Compound	Case	Theory	Remark	Forward intrinsic coercive field (maximum-slope estimate from the switching path) [MV/cm]	Intrinsic switching field from the maximum slope of the energy path, backward [MV/cm]
HfO2 (Pca2₁) doped with Ce at 12.5% of the cation sublattice	zero external stress, one special quasi-random Hf28Ce4O64 cell, domain-wall-free switching with interchange of the spacer and polar layers	PBEsol	the same calculation in r2SCAN+rVV10 missed its lab check; another path to the same state is lower; real films switch at far lower fields	14.7	14.0
ZnO in the wurtzite structure	(0001) layer under equibiaxial strain of +3%, domain-wall-free polarity inversion through the h-BN-like layered structure	LDA	the same calculation in r2SCAN+rVV10 missed its lab check; real films switch at far lower fields	16.8	16.8